ZnRu₂U (P4/mmm, tetragonal)
functional: DFT (PBEsol)
net magnetic moment: 0.0 μB/atom

Cd₇MgO₈ (P3m1, trigonal)
functional: DFT (r2SCAN)
net magnetic moment: 0.0 μB/atom